Simulation summary

Within r²SCANh, Sr24NbW7O48 [P-1] is found to have a ρ of 6.18 g/cc and a ΔE vs. competing phases of 14 meV atom⁻¹.

Within r2SCAN, triclinic N32 Sc1 Sr32 V7 [P1] is found to have a ρ of 4.50 g/cc, a ΔE vs. competing phases of 27 meV atom⁻¹ and a cohesive energy per atom of 4.53 eV atom⁻¹.

Within r²SCAN+U, cubic Ca3 Cr2 O12 Ti3 [Ia-3d] is found to have a ρ of 3.85 g/cc and a ΔE vs. competing phases of 21 meV atom⁻¹.

rhombohedral O1 Y6 [R-3] was studied in r2SCAN, where its ρ equals 4.67 g/cc, its cohesive energy per atom equals 4.80 eV atom⁻¹ and its total density of states (TDOS) at EF equals 0.612 per eV per atom.

Within PBEsol, Ti5Ir [Cmmm] is found to have a ρ of 7.67 g/cc, a ΔE vs. competing phases of 71 meV atom⁻¹ and a total density of states (TDOS) at EF of 1.75 per eV per atom.

trigonal O1 Ti8 [P-3m1] was studied in r2SCAN, where its ρ equals 4.72 g/cc, its ΔE vs. competing phases equals 65 meV atom⁻¹, its cohesive energy per atom equals 5.10 eV atom⁻¹ and its total density of states (TDOS) at EF equals 0.74 per eV per atom.

Within r2SCAN, La2Ni4ZnSi3 [P4mm] is found to have a ρ of 6.64 g/cc, a ΔE vs. competing phases of 37 meV atom⁻¹, a cohesive energy per atom of 4.84 eV atom⁻¹ and a total density of states (TDOS) at EF of 0.72 per eV per atom.

orthorhombic Al1 La2 Zn5 [Cmcm] was studied in r2SCAN, where its ρ equals 6.25 g/cc, its ΔE vs. competing phases equals 23 meV atom⁻¹, its cohesive energy per atom equals 2.75 eV atom⁻¹ and its total density of states (TDOS) at EF equals 0.54 per eV per atom.

In experiments on TiSe2 (P-3m1), the cohesive energy is 4.49 eV per atom (heats of formation). In experiments on TiSe2 (hexagonal, P-3m1), the density is 5.26 g/cm³. TiSe2 [R-3m] was studied in r²SCAN+rVV10, where its ρ equals 4.70 g/cc, its ΔE vs. competing phases equals 30 meV atom⁻¹, its cohesive energy per atom equals 4.71 eV atom⁻¹ and its total density of states (TDOS) at EF equals 0.18 per eV per atom.

Within r2SCAN, Ni3Pt13 [Amm2] is found to have a ρ of 19.24 g/cc, a ΔE vs. competing phases of 25 meV atom⁻¹, a cohesive energy per atom of 5.54 eV atom⁻¹ and a total density of states (TDOS) at EF of 1.11 per eV per atom.

Sr3Pd4P4 [Immm] was studied in r2SCAN, where its ρ equals 6.17 g/cc, its ΔE vs. competing phases equals 31 meV atom⁻¹, its cohesive energy per atom equals 4.22 eV atom⁻¹ and its total density of states (TDOS) at EF equals 0.48 per eV per atom.

Magnéli phase V5O9 [P-1] was studied in r²SCAN+rVV10, where its ρ equals 4.78 g/cc, its ΔE vs. competing phases equals -1 meV atom⁻¹ and its cohesive energy per atom equals 6.31 eV atom⁻¹.

Within r²SCAN+rVV10, monoclinic Hf1 S1 Se2 [P21/m] is found to have a ρ of 6.86 g/cc, a ΔE vs. competing phases of -6 meV atom⁻¹ and a cohesive energy per atom of 5.06 eV atom⁻¹.

Within r²SCAN+rVV10, monoclinic As1 Bi3 Te6 [P21/m] is found to have a ρ of 6.97 g/cc, a ΔE vs. competing phases of 57 meV atom⁻¹ and a cohesive energy per atom of 2.72 eV atom⁻¹.

Within r2SCAN, GaAlTe3 [Cc] is found to have a ρ of 4.93 g/cc, a ΔE vs. competing phases of 7 meV atom⁻¹ and a cohesive energy per atom of 3.12 eV atom⁻¹.

rhombohedral Fe3 Y1 [R-3m] was studied in r2SCAN, where its ρ equals 6.75 g/cc, its ΔE vs. competing phases equals 28 meV atom⁻¹, its cohesive energy per atom equals 4.52 eV atom⁻¹ and its total density of states (TDOS) at EF equals 0.58 per eV per atom.

Experimentally, MnS (Fm-3m) has a density of 3.99 g/cm³ (cubic, theoretical density) and a cohesive energy of 185 kcal/mol, or 4.01 eV per atom (six-coordinate structure). rock-salt MnS was studied in r²SCAN+rVV10, where its ρ equals 4.24 g/cc, its ΔE vs. competing phases equals 13 meV atom⁻¹ and its cohesive energy per atom equals 4.36 eV atom⁻¹.

Experimentally, Gd3Al5O12 (Ia-3d) has a density of 5.95 g/cm³ (garnet). Gd3Al5O12 garnet was studied in BEEF-vdW, where its ρ equals 5.78 g/cc and its ΔE vs. competing phases equals -34 meV atom⁻¹.

Within r2SCAN, rhombohedral Co1 I12 Tb7 [R-3] is found to have a ρ of 5.89 g/cc and a ΔE vs. competing phases of -12 meV atom⁻¹.

tetragonal Ga1 Ge3 Ni4 Y2 [P4mm] was studied in r²SCAN+rVV10, where its ρ equals 7.36 g/cc, its ΔE vs. competing phases equals 32 meV atom⁻¹, its cohesive energy per atom equals 5.05 eV atom⁻¹ and its total density of states (TDOS) at EF equals 0.64 per eV per atom.

Within r2SCAN, monoclinic Ni1 P3 W2 [C2/m] is found to have a ρ of 10.26 g/cc, a ΔE vs. competing phases of 45 meV atom⁻¹, a cohesive energy per atom of 5.56 eV atom⁻¹ and a total density of states (TDOS) at EF of 0.37 per eV per atom.

Within r²SCAN+rVV10, tetragonal O8 Si1 Zr3 [I-42m] is found to have a ρ of 5.57 g/cc, a ΔE vs. competing phases of 38 meV atom⁻¹ and a cohesive energy per atom of 7.40 eV atom⁻¹.

tetragonal Ge2 Np1 Zn1 [P4/mmm] was studied in r2SCAN, where its ρ equals 9.70 g/cc, its ΔE vs. competing phases equals 56 meV atom⁻¹, its cohesive energy per atom equals 3.75 eV atom⁻¹ and its total density of states (TDOS) at EF equals 0.52 per eV per atom.

In experiments on PbTiO3 (P4mm), the density is 7.82 g/cm³ (macedonite, tetragonal, natural mineral). tetragonal PbTiO3 was studied in PBEsol, where its ρ equals 7.92 g/cc and its ΔE vs. competing phases equals -32 meV atom⁻¹.